First-principles data

With TM, we obtain for trigonal BaBiO6Pt [No. 162] (remark: doubtful: it includes the strain energy of another functional's geometry) an E_form of -1.3 eV per atom.
Calculations on cubic CdRh7 [No. 225] with AM05 yield a mean atomic volume of 14 Å³/atom.
With r2SCAN+rVV10, we obtain for C8H12S4 [P-1] (remark: doubtful) an electron effective mass of 2.55 m_0.
Calculations on Cr2TaNbC4 [R-3m] (R-3m order with 40% unlike pairs) with DFT (PBEsol) yield a total magnetic moment per atom of 0.4 μB/atom.
Calculations on cubic GeHgSr2 [No. 221] with hybrid DFT (HSE06) yield a calculated energy gap of 0.0 eV.
With r2SCAN+rVV10, we obtain for tetragonal Co3InSn2 [No. 99] an E_form of 0.2 eV per atom.
With rMS-RPBEl, we obtain for cubic AlMoNiTa [No. 216] an electronic density of states near the Fermi level (within about 0.2 eV) of 0.404 states/eV per atom and an average Fermi velocity of 2.280 10⁵ m/s.
With PET-OMat-S (machine-learned potential), we obtain for orthorhombic Co3Ni2PtW2 [No. 25] (uniaxial strain ∥ [001]: +0.75%) a mean atomic volume of 12 Å³/atom.